Calculated properties

* hexagonal Ge2Sb2Te5 (P-3m1): rev-vdW-DF2 calculated Eg^dir 0.241 eV [measured: optical gap = 0.5 eV (hexagonal)]
* GeBi2SeTe3, ultrathin sheet: revPBE (remark: doubtful) E_vac − E_VBM 5.78 eV